Calculated properties

- InSe$_{2}$Y$_{3}$ in Immm: r2SCAN+rVV10 unscreened intraband plasma energy 2.88 eV, lowest of the three principal unscreened plasma energies 2.58 eV, lowest plasmon excitation energy 13.79 eV, percentage of solar radiation absorbed by an opaque slab 54 %, T$_{lum}$ (film thickness 10 nm) 38 %, hyperbolic bandwidth 0.00 eV
- AlIn$_{7}$ in Fm$\bar{3}$m: r2SCAN unscreened intraband plasma energy 10.72 eV, lowest plasmon excitation energy 11.32 eV, LSPR quality factor −ε′/ε″ (λ = 633 nm) 3.0, percentage of solar radiation absorbed by an opaque slab 9 %, T$_{lum}$ (film thickness 10 nm) 13 %, ⟨ε$_{2}$^inter⟩ (800–2500 nm) 37